Simulation summary

| formula | space group | functional | remark | shortest center-to-vertex distance in the Fe coordination polyhedron [angstrom] | distance from Fe to its farthest first-shell neighbor [angstrom] |
|---|---|---|---|---|---|
| Fe2Ga3Al3 | P2/m | GGA-PBE | - | 2.369 | 2.769 |
| FeRuSe2Te2 | P2/m, monoclinic | GGA-PBE | doubtful | 2.426 | 2.525 |
| CuFeO4Pt2 | C2/m, monoclinic | GGA-PBE | - | 1.911 | 1.944 |